Computed values

Zn3Hg2Se3Te2 (010) (#8), 8.5 Å slab | N12-SX | ionization energy 5.65 eV
AlLiP2S6, selenium incorporated on the phosphorus sublattice in a sheet, 1 of 8 replaced | optB88-vdW (remark: doubtful) | ionization energy 5.43 eV
Hf2ZrSnS8 (Pm), sheet, 2 layers | HSE06+D3(BJ) | ionization energy 7.15 eV
AlGaIn3Sb5 (100) (#44), 4.5 Å slab | DFT-LDA | ionization energy 4.90 eV
Zn2PAt (110) (#122), 6.3 Å slab | HSE12 | ionization energy 6.67 eV
InAl3As3Sb (Cm), (010) surface, 10.4 Å film | HISS | ionization energy 5.82 eV
K2SCl4Br2 (101) (#87), 22.7 Å slab | DFT (r2SCAN) | ionization energy 6.45 eV
InS (R-3m), sheet, 1 layer | HSE06+D3 | ionization energy 6.86 eV
CdO (001) (#225), 11.8 Å slab | DFT (r2SCAN) | ionization energy 5.00 eV
MgKRbH4 (100) (#107), 4.1 Å slab | r2SCAN+rVV10 | ionization energy 3.71 eV
Cu2ScYO4 (11-20) (#164), 6.7 Å slab | hybrid DFT (HSE06) | ionization energy 4.95 eV
Al3PAs2 (100) (#36), 11.9 Å slab | TPSS | ionization energy 5.58 eV
RaAs2O6 (10-11) (#162), 13.9 Å slab | BEEF-vdW | ionization energy 6.73 eV
ZnBaOS (100) (#29), 15.6 Å slab | HSEsol | ionization energy 4.96 eV
CaNaClBr2 (100) (#63), 8.2 Å slab | HSEsol | ionization energy 7.00 eV
YF3 (0001) (#165), 6.9 Å slab | DFT (PBEsol) | ionization energy 8.80 eV
Hg2Cd2SSe3 (11-20) (#156), 6.4 Å slab | DFT (PBEsol) | ionization energy 5.74 eV
AlNaSe2 (110) (#122), 9.4 Å slab | PBEsol+D3 | ionization energy 5.42 eV
Zn3HgSTe3 (010) (#38), 17.0 Å slab | HISS | ionization energy 5.97 eV
Ge6SiC (010) (#8), 7.5 Å slab | DFT (PBEsol) | ionization energy 4.64 eV
InCuO3 (11-20) (#160), 10.2 Å slab | DFT (r2SCAN) (remark: doubtful: the cells may differ in a second way, such as a distortion that only some of them made, so their differences needn't come from the stated change) | ionization energy 6.09 eV
ordered Cd0.25Zn0.75S (11-20) (#160), 3.9 Å slab | HISS | ionization energy 7.21 eV
ordered MgS0.5Se0.5 (110) (#122), 10.2 Å slab | rSCAN | ionization energy 6.45 eV
antifluorite K2Po (111), 9.6 Å slab | WC | ionization energy 3.50 eV